Q: What does PBEsol give for TlSbF6 (R-3m) (+1.5% shear strain between [1-100] and [11-20])?
A: The strain energy Es is -0.931 meV/atom and the shear stress τ is 0.081 GPa.

Q: What does PBEsol give for Bi1 Sb1 Sr2 Zn1 (No. 36)?
A: The Hill shear modulus is 18.99 GPa, the aggregate Young's modulus Y (VRH) is 47.88 GPa, the polycrystalline Poisson's ratio ν (Hill average) is 0.261, the longitudinal acoustic velocity (polycrystalline average) is 3.130 km s⁻¹, the transverse wave speed cT in a polycrystalline solid is 1.781 km s⁻¹ and the Debye temperature from elastic constants is 186.2 K.

Task: estimate the CHGNet 0.3.0 (machine-learned potential) result for Co4AlIn2Ge (Pmmm) (+1.5% biaxial strain in the (001) plane) (remark: without LO-TO splitting).
Answer: ω_max(Γ) 264 cm-1

Q: What does PBEsol give for intermetallic V2Pd (No. 129)?
A: The ab-plane ρ × λ is 7.060 10⁻¹⁶ Ω m², the ρ0 × λ (∥ c) is 20.95 10⁻¹⁶ Ω m², the polycrystalline Poisson's ratio ν (Hill average) is 0.370, the longitudinal acoustic velocity (polycrystalline average) is 5.692 km s⁻¹, the transverse wave speed cT in a polycrystalline solid is 2.583 km s⁻¹ and the Debye temperature from elastic constants is 364.1 K.

Task: estimate the HSE06 result for Cs3Au2I (cesium gold iodide) (No. 71).
Answer: wavenumber of the lowest-lying optical phonon at the Brillouin zone centre (negative if imaginary) 26.78 cm-1

Q: What does r2SCAN give for Hg3 S2 Te1 (No. 119)?
A: The computed band gap is 0.00 eV.

Task: estimate the r2SCAN result for zinc telluride (ZnTe) (No. 181) (+6.75% shear strain between [0001] and [1-100]).
Answer: wavenumber of the lowest-lying optical phonon at the Brillouin zone centre (negative if imaginary) 50.64 cm-1

Q: What does LDA give for ordered Ba0.5Ca0.5F2 (No. 141)?
A: The wavenumber of the lowest-lying optical phonon at the Brillouin zone centre (negative if imaginary) is 118.8 cm-1.